First-principles data

hydrogen-terminated silicon (100)-(2×1) with singly capped dimer atoms, modified by adding 5.1 × 10¹⁴ cm⁻² of HF, recoil ejection of SiF3 from the surface, COM kick to SiF₃ along the outward normal, E_recoil = 5.412 eV, 1 Si-Si bond to slab, group's Si at depth 1.48 Å from topmost atom, A_cell = 1.18 nm², T = 0 K, one run / r2SCAN molecular dynamics / maximum attractive force on the departing SiF₃ 2.22 eV/Å / upward displacement of the SiF₃ at maximum restoring force 1.37 Å / off-normal angle of the SiF₃ trajectory as it gets clear of the surface 68 deg / in-plane COM kinetic energy of the outgoing SiF₃ as it escapes the surface 0.36 eV / rotational and vibrational kinetic energy of SiF₃ on leaving the surface 0.24 eV / slab KE as the SiF₃ fragment clears the surface 0.78 eV